Calculated properties

## CaScSb2 (space group #139)
PBEsol results
stiffness matrix element C33: 62.92 GPa
stiffness matrix element C44: 25.99 GPa
Hill-averaged Poisson ratio: 0.261
longitudinal wave velocity of the polycrystalline aggregate: 3.719 km/s
v_t (polycrystal): 2.116 km/s
Θ_D (elastic): 233.3 K

## CsPdO6Cl (space group P312)
PBEsol results
stiffness matrix element C33: 72.11 GPa
stiffness matrix element C44: 12.42 GPa
Hill-averaged Poisson ratio: 0.309
longitudinal wave velocity of the polycrystalline aggregate: 4.670 km/s
v_t (polycrystal): 2.453 km/s
Θ_D (elastic): 329.6 K

## CsScZnF6 (space group P312)
PBEsol results
stiffness matrix element C33: 34.25 GPa
stiffness matrix element C44: 12.25 GPa
Hill-averaged Poisson ratio: 0.325
longitudinal wave velocity of the polycrystalline aggregate: 3.731 km/s
v_t (polycrystal): 1.899 km/s
Θ_D (elastic): 239.8 K

## Pd5AuSb (space group #123)
r2SCAN results
stiffness matrix element C33: 192.2 GPa
stiffness matrix element C44: 61.00 GPa
Hill-averaged Poisson ratio: 0.380
longitudinal wave velocity of the polycrystalline aggregate: 4.215 km/s
v_t (polycrystal): 1.854 km/s
Θ_D (elastic): 242.0 K

## ordered Cs0.5K0.5GeAs (space group #156)
PBEsol results
stiffness matrix element C33: 56.58 GPa
stiffness matrix element C44: 21.29 GPa
Hill-averaged Poisson ratio: 0.246
longitudinal wave velocity of the polycrystalline aggregate: 3.662 km/s
v_t (polycrystal): 2.125 km/s
Θ_D (elastic): 229.7 K

## ordered Na0.5Li0.5NbTe2 (space group #164), lattice parameters set to NaLiNb2Se4 values
r2SCAN results
stiffness matrix element C33: 191.2 GPa
stiffness matrix element C44: 94.19 GPa
Hill-averaged Poisson ratio: 0.287
longitudinal wave velocity of the polycrystalline aggregate: 5.331 km/s
v_t (polycrystal): 2.913 km/s
Θ_D (elastic): 360.5 K

## ZrW2 (space group #194), lattice parameters set to TiW2 values
r2SCAN results
stiffness matrix element C33: 436.2 GPa
stiffness matrix element C44: 83.16 GPa
Hill-averaged Poisson ratio: 0.344
longitudinal wave velocity of the polycrystalline aggregate: 5.388 km/s
v_t (polycrystal): 2.629 km/s
Θ_D (elastic): 340.8 K

## GeSi5 (space group #155)
PBEsol results
stiffness matrix element C33: 203.6 GPa
stiffness matrix element C44: 46.03 GPa
Hill-averaged Poisson ratio: 0.231
Vickers hardness (empirical model): 8.879 GPa
longitudinal wave velocity of the polycrystalline aggregate: 7.652 km/s
v_t (polycrystal): 4.524 km/s

## LaAu5 (space group #191), lattice parameters set to PuAu5 values
r2SCAN results
stiffness matrix element C33: 189.5 GPa
stiffness matrix element C44: 22.99 GPa
Hill-averaged Poisson ratio: 0.393
longitudinal wave velocity of the polycrystalline aggregate: 3.366 km/s
v_t (polycrystal): 1.412 km/s
Θ_D (elastic): 172.8 K

## Ag2TiN2 (space group #164)
GAM results
stiffness matrix element C33: 158.2 GPa
stiffness matrix element C44: 8.40 GPa
Hill-averaged Poisson ratio: 0.359
longitudinal wave velocity of the polycrystalline aggregate: 4.581 km/s
v_t (polycrystal): 2.149 km/s
Θ_D (elastic): 302.7 K

## TaMoSSe3 (space group #164), pressurized to 8 GPa
HSE06+D3(BJ) results
stiffness matrix element C33: 197.4 GPa
stiffness matrix element C44: 38.11 GPa
Hill-averaged Poisson ratio: 0.266

## YAuSi (space group #194)
PBEsol results
stiffness matrix element C33: 112.7 GPa
stiffness matrix element C44: 53.58 GPa
Hill-averaged Poisson ratio: 0.283
longitudinal wave velocity of the polycrystalline aggregate: 4.586 km/s
v_t (polycrystal): 2.521 km/s
Θ_D (elastic): 307.9 K

## MgB2O4 (space group #87)
PBEsol results
stiffness matrix element C33: 438.2 GPa
stiffness matrix element C44: 30.01 GPa
Hill-averaged Poisson ratio: 0.128
longitudinal wave velocity of the polycrystalline aggregate: 7.042 km/s
v_t (polycrystal): 4.600 km/s
Θ_D (elastic): 709.8 K

## Mg3TiRh4 (space group P4/mmm)
PBEsol results
stiffness matrix element C33: 218.1 GPa
stiffness matrix element C44: 81.39 GPa
Hill-averaged Poisson ratio: 0.286
longitudinal wave velocity of the polycrystalline aggregate: 5.715 km/s
v_t (polycrystal): 3.129 km/s
Θ_D (elastic): 426.6 K

## ordered Cd0.25Zn0.75Se (space group #121)
optB88-vdW results
stiffness matrix element C33: 69.82 GPa
stiffness matrix element C44: 26.46 GPa
Hill-averaged Poisson ratio: 0.346
longitudinal wave velocity of the polycrystalline aggregate: 4.009 km/s
v_t (polycrystal): 1.946 km/s
Θ_D (elastic): 221.8 K

## Ac2SeTeH2 (space group #164), lattice parameters set to Ac2SeTeF2 values
r2SCAN results
stiffness matrix element C33: 93.00 GPa
stiffness matrix element C44: 37.38 GPa
Hill-averaged Poisson ratio: 0.210
longitudinal wave velocity of the polycrystalline aggregate: 3.714 km/s
v_t (polycrystal): 2.251 km/s
Θ_D (elastic): 253.7 K

## K2ZnSnSe4 (space group #121)
r2SCAN results
stiffness matrix element C33: 79.72 GPa
stiffness matrix element C44: 12.96 GPa
Hill-averaged Poisson ratio: 0.240
longitudinal wave velocity of the polycrystalline aggregate: 3.248 km/s
v_t (polycrystal): 1.900 km/s
Θ_D (elastic): 208.0 K

## CaIn2GeO6 (space group #148)
r2SCAN results
stiffness matrix element C33: 119.9 GPa
stiffness matrix element C44: 44.14 GPa
Hill-averaged Poisson ratio: 0.252
longitudinal wave velocity of the polycrystalline aggregate: 5.917 km/s
v_t (polycrystal): 3.406 km/s
Θ_D (elastic): 475.2 K

## HfTiN2O (space group #107)
HSE06 results
stiffness matrix element C33: 290.9 GPa
stiffness matrix element C44: 24.37 GPa
Hill-averaged Poisson ratio: 0.372
longitudinal wave velocity of the polycrystalline aggregate: 6.469 km/s
v_t (polycrystal): 2.918 km/s
Θ_D (elastic): 393.0 K

## Ta4Ru (space group #87)
HSE06 results
stiffness matrix element C33: 362.5 GPa
stiffness matrix element C44: 94.52 GPa
Hill-averaged Poisson ratio: 0.334
longitudinal wave velocity of the polycrystalline aggregate: 4.678 km/s
v_t (polycrystal): 2.337 km/s
Θ_D (elastic): 303.5 K

## Ta3W2CN4 (space group #156), lattice parameters set to Ta3Zr2CN4 values
r2SCAN results
stiffness matrix element C33: 679.5 GPa
stiffness matrix element C44: 160.9 GPa
Hill-averaged Poisson ratio: 0.204
longitudinal wave velocity of the polycrystalline aggregate: 6.017 km/s
v_t (polycrystal): 3.669 km/s
Θ_D (elastic): 534.7 K

## W3Pt2Ni (space group #123)
r2SCAN results
stiffness matrix element C33: 485.9 GPa
stiffness matrix element C44: 187.5 GPa
Hill-averaged Poisson ratio: 0.290
longitudinal wave velocity of the polycrystalline aggregate: 5.169 km/s
v_t (polycrystal): 2.810 km/s
Θ_D (elastic): 382.5 K

## Ni2B3 (space group #194)
PBEsol results
stiffness matrix element C33: 472.0 GPa
stiffness matrix element C44: 173.6 GPa
Hill-averaged Poisson ratio: 0.329
longitudinal wave velocity of the polycrystalline aggregate: 7.892 km/s
v_t (polycrystal): 3.985 km/s
Θ_D (elastic): 659.9 K

## LiIrGe2O6 (space group #146)
r2SCAN results
stiffness matrix element C33: 274.0 GPa
stiffness matrix element C44: 83.44 GPa
Hill-averaged Poisson ratio: 0.295
longitudinal wave velocity of the polycrystalline aggregate: 6.288 km/s
v_t (polycrystal): 3.392 km/s
Θ_D (elastic): 530.3 K

## YZn2Al (space group P63/mmc), on the lattice of YPd2Al
PBEsol results
stiffness matrix element C33: 107.8 GPa
stiffness matrix element C44: 61.00 GPa
Hill-averaged Poisson ratio: 0.256
longitudinal wave velocity of the polycrystalline aggregate: 5.099 km/s
v_t (polycrystal): 2.921 km/s
Θ_D (elastic): 366.8 K

## CdTe (space group #160)
HSE06 results
stiffness matrix element C33: 68.25 GPa
stiffness matrix element C44: 12.45 GPa
Hill-averaged Poisson ratio: 0.336
longitudinal wave velocity of the polycrystalline aggregate: 3.231 km/s
v_t (polycrystal): 1.607 km/s
Θ_D (elastic): 163.6 K
experiment: CdTe (F-43m): Poisson's ratio 0.4; CdTe (zincblende, F-43m): longitudinal speed of sound 3.35 km/s, transverse speed of sound 1.7 km/s (300 K), Debye temperature 160 K (calorimetric, low-temperature limit)

## Sr4Cd5La (space group #123)
PBEsol results
stiffness matrix element C33: 47.90 GPa
stiffness matrix element C44: 25.25 GPa
Hill-averaged Poisson ratio: 0.257
longitudinal wave velocity of the polycrystalline aggregate: 3.147 km/s
v_t (polycrystal): 1.801 km/s
Θ_D (elastic): 189.9 K

## YFe2C2 (space group #139), lattice parameters set to LaFe2C2 values
r2SCAN results
stiffness matrix element C33: 160.2 GPa
stiffness matrix element C44: 17.65 GPa
Hill-averaged Poisson ratio: 0.288
longitudinal wave velocity of the polycrystalline aggregate: 5.314 km/s
v_t (polycrystal): 2.900 km/s
Θ_D (elastic): 416.9 K

## W2CoNiSi2 (space group #166)
PBEsol results
stiffness matrix element C33: 290.7 GPa
stiffness matrix element C44: 86.89 GPa
Hill-averaged Poisson ratio: 0.357
longitudinal wave velocity of the polycrystalline aggregate: 5.384 km/s
v_t (polycrystal): 2.540 km/s
Θ_D (elastic): 349.8 K

## MgSnBr6 (space group R-3)
PBEsol results
stiffness matrix element C33: 53.62 GPa
stiffness matrix element C44: 18.60 GPa
longitudinal wave velocity of the polycrystalline aggregate: 3.087 km/s
v_t (polycrystal): 1.795 km/s
Θ_D (elastic): 195.2 K

## Ca4SbSe2Cl (space group #139)
PBEsol results
stiffness matrix element C33: 86.17 GPa
stiffness matrix element C44: 21.29 GPa
Hill-averaged Poisson ratio: 0.235
longitudinal wave velocity of the polycrystalline aggregate: 4.677 km/s
v_t (polycrystal): 2.754 km/s
Θ_D (elastic): 303.8 K

## CS2 (space group #136), pressurized to 0.5 GPa
r²SCAN+D3(BJ) results
stiffness matrix element C33: 13.49 GPa
stiffness matrix element C44: 4.76 GPa
Hill-averaged Poisson ratio: 0.360